DFT results

Within DFT-PBE, ScSi2TaO8 (I-4m2) is found to have a conduction-band effective mass of 1.74 m_e.

MgPb2Br6 (P-3m1) was studied in DFT-PBE, where its conduction-band effective mass equals 0.55 m_e.

ordered MoSSe0.5Te0.5 (P3m1) was studied in DFT (LDA) (remark: doubtful), where its conduction-band effective mass equals 0.73 m_e.

Within DFT-PBE, HfSnTe4 (I-4) (remark: doubtful: the gap is so narrow that the bands may be inverted) is found to have a conduction-band effective mass of 0.61 m_e.

WSnNa6O8 (P2) ((001)-plane biaxial strain: +2.4%, cell clamped out of plane) was studied in DFT-PBEsol, where its conduction-band effective mass equals 0.72 m_e.

Within DFT-PBE, La2GaAlO6 (P4/mmm) is found to have a conduction-band effective mass of 0.61 m_e.

AlIn2P2Sb (I-4m2) was studied in PW91 (remark: doubtful: the gap is so narrow that the bands may be inverted), where its conduction-band effective mass equals 0.04 m_e.

Within DFT-PBEsol, TiSi2O6 (C222) ((100)-plane biaxial strain: -1.5%) is found to have a conduction-band effective mass of 2.67 m_e.

Within DFT-PBEsol, PbTiSr2O6 (I4/m) is found to have a conduction-band effective mass of 0.39 m_e.

Within DFT (r2SCAN), rock-salt SrS (Fm-3m) (+2% uniaxial strain along [001]) (remark: doubtful) is found to have a conduction-band effective mass of 0.42 m_e.

Within DFT-PBE, tetragonal TiPbO3 (-0.8% uniaxial strain parallel to [110]) (remark: doubtful) is found to have a conduction-band effective mass of 0.86 m_e.

ordered In0.5Ga0.5S0.125Se0.875 (P3m1) ((0001)-plane biaxial strain: +0.75%) was studied in PBE+D3(BJ), where its conduction-band effective mass equals 0.09 m_e.

Within DFT-PBE, ordered Hf0.75Zr0.25O2 (P1) ((001)-plane biaxial strain: +1.5%, cell clamped out of plane) is found to have a conduction-band effective mass of 2.17 m_e.

Sc3GaO6 (R3) (on the lattice of In3GaO6) was studied in DFT-PBE (remark: doubtful), where its conduction-band effective mass equals 1.72 m_e.

Hf3SiO8 (Pmm2) was studied in DFT-PBEsol, where its conduction-band effective mass equals 0.52 m_e.

Within DFT-PBE, ordered Sn0.75Si0.25O2 (Cmmm) (under 15 GPa pressure) is found to have a conduction-band effective mass of 0.25 m_e.

Within DFT-PBEsol, MgSiSb2 (Pna2_1) is found to have a conduction-band effective mass of 0.35 m_e.

Within DFT-PBE, Cd3ZnSe2Te2 (Cm) (-1% uniaxial strain along [001]) is found to have a conduction-band effective mass of 0.05 m_e.

B6N5P (R32) (at 1 GPa) was studied in rev-vdW-DF2, where its conduction-band effective mass equals 0.69 m_e.

HfNF (F-43m) was studied in DFT-PBE, where its conduction-band effective mass equals 1.18 m_e.

Within PBEsol+U, TiSiO4 (P2) (-2.4% uniaxial strain parallel to [010]) is found to have a conduction-band effective mass of 1.89 m_e.

Within TPSS, ordered Sc0.4In0.4Ga0.2N (R3m) ((0001)-plane biaxial strain: +0.75%) (remark: doubtful) is found to have a conduction-band effective mass of 0.50 m_e.

Ga2AlYN4 (Cm) was studied in DFT-PBE, where its conduction-band effective mass equals 0.16 m_e.

Al2Zn2O5 (P6_3/mmc) was studied in revPBE, where its conduction-band effective mass equals 0.30 m_e.

Within DFT (LDA), ordered Mo0.75W0.25S2 (Imm2) (+1.5% uniaxial strain parallel to [100]) (remark: doubtful) is found to have a conduction-band effective mass of 0.57 m_e.

Within DFT-PBE, Sc4N3F3 (C2) (ε = +2% along [100], all other strain components zero) is found to have a conduction-band effective mass of 1.91 m_e.

Zn2HgCd3Te6 (P3m1) was studied in DFT-PBE, where its conduction-band effective mass equals 0.04 m_e.

Within DFT-PBEsol, Zn2Mg5O7 (Immm) is found to have a conduction-band effective mass of 0.31 m_e.

Within DFT (r2SCAN), SrCaNCl (R3m) is found to have a conduction-band effective mass of 0.58 m_e.

Within rSCAN, HfZr3O8 (P-4m2) is found to have a conduction-band effective mass of 0.89 m_e.

CaTa2O6 (P42/mnm) was studied in DFT-PBEsol (remark: doubtful), where its conduction-band effective mass equals 2.34 m_e.

ordered Ge0.5Si0.5S2 (P-4m2) was studied in PBE+D3(BJ), where its conduction-band effective mass equals 0.42 m_e.